Computed values

| crystal | system | method | remark | ΔE$_{elec}$ (separated reactants → INT, bond intact, new metal-bound group other than H2O) [kJ/mol] | electronic energy ΔE of the second TS (rupture of the Ti–O bond) measured from the separated reactants [kJ/mol] |
|---|---|---|---|---|---|
| NH$_3$-mediated Ti–O bond scission in the TiO$_2$ model cluster Ti(OH)$_3$-OTi(OH)$_3$ in water | 3 further explicit waters, etchant at 1 mol/L, a path on which the metal first binds the new group | ωB97M-V/SMD//B3LYP-D4 | this method missed its lab check; includes the metal's uptake of water; the metal may hold too few waters; forms with a further bridge, which can be much lower, were left out | -97.3 | -61.9 |